Simulation summary

PbSnSeS, 2D sheet by GGA-PBEsol (remark: doubtful) => ionisation energy 3.96 eV
MgO, (001) film, about 8 Å thick, with Zn for the outermost Mg by GGA-PBEsol => electron affinity (EA) 3.65 eV
ZrO2, (001)-oriented film, t ≈ 8 Å, outermost O atoms replaced with S by GGA-PBEsol => ionisation energy 6.69 eV
Pb2HfTiO6 [I4mm], In substituting for Pb, 1 in 8 by r²SCAN => unit cell dimension a 5.662 Å, lattice parameter c 8.345 Å, doped-site bond distance d_avg, averaged over the 8 nearest neighbours 2.651 Å, ΔV_atom/V_atom 0.004 %
rock-salt LaTe [No. 225], I substitutional on Te, 1 in every 16 substituted by rSCAN (remark: doubtful: it includes the strain energy of another functional's geometry) => substitution energy 1.18 eV
tetragonal ordered Ta0.5Nb0.5Te4 [No. 89] by PET-OMat-S (machine-learned potential) => cell volume per atom 30.0 Å3/atom
BaZnF4 [Cmc21], (010) surface, 21.8 Å film by GGA-PBEsol => E_surf 0.29 J m⁻²
MgPdO2 [R-3m], (10-10) surface, 3.5 Å film by GGA-PBEsol => electronic density of states near the Fermi level (within about 0.2 eV) 0.738 states/eV per atom